Calculated properties

[transition-state theory on optB88-vdW//r2SCAN+rVV10] methylated a-SiO₂ representing SiOCH, with surface densities of 2.8 nm⁻² for Si-CH₃ and 1.4 nm⁻² for OH, tricarbonyl(trimethylenemethane)ruthenium adsorbed on a full inhibitor layer of butyltrihydroxysilane (bound by Si(nBu)(OH)3 → SiC4H11O3* + H*; 2.8 per nm²), less one molecule per cell,, 1.45 nm² periodic slab model (remark: not checked against measurements; one patch of a glass that a learned potential made; the slab may have a lower form; with estimated vibrations): Arrhenius desorption activation energy of the intact molecule at 250 °C = 0.88 eV, log10 of the molecular desorption rate constant in s⁻¹ at 150 °C = 7.0, log10 of the molecular desorption rate constant in s⁻¹ at 250 °C = 9.0, log10 of the molecular desorption rate constant in s⁻¹ at 350 °C = 10.4